amorphous InGaZnO4 (cooled at 3 K/ps), O atom (bonded to 1 In, 2 Ga and 1 Zn; 2.79 Å from the defect) at an O vacancy holding one H (charge +1; as H on metal; the missing O was bonded to 2 Ga and 1 Zn; nearest metals Ga at 1.8 Å, Ga at 2.0 Å, Zn at 2.7 Å, Zn at 2.9 Å and Zn at 3.2 Å) / r2SCAN (remark: not checked against measurements; a learned potential made the glass; without the cell's charged background, about 0.2 eV higher per unit of positive charge; with the core hole its sign may differ) / initial-state O 1s binding-energy shift (relative to its element's mean in the defect-free film) 0.44 eV / initial-state O 1s binding-energy shift (relative to the same atom without the defect) 0.46 eV